Computed values

[DFT-LDA] Hf₀.₅Zr₀.₅O₂ with the monoclinic P21/c structure, Y acceptors on 12.5% of the cation sublattice, O-site vacancies (3.12%) providing charge compensation, unstressed, disorder represented by a single Hf₁₄Zr₁₄Y₄O₆₂ quasirandom cell: smallest pseudocubic lattice constant = 5.118 Å, median of the three pseudocubic lattice parameters = 5.170 Å, maximum pseudocubic lattice parameter = 5.262 Å
[GGA-PBEsol] HfO₂ with the monoclinic P21/c structure, Gd acceptors on 6.25% of the cation sublattice, O-site vacancies (1.56%) providing charge compensation, epitaxial constraint: polar phase (001), biaxial strain +1%, orientation of lowest energy for this phase, 1 SQS, Hf₃₀Gd₂O₆₃ (remark: not checked against measurements): smallest pseudocubic lattice constant = 5.086 Å, median of the three pseudocubic lattice parameters = 5.254 Å, maximum pseudocubic lattice parameter = 5.299 Å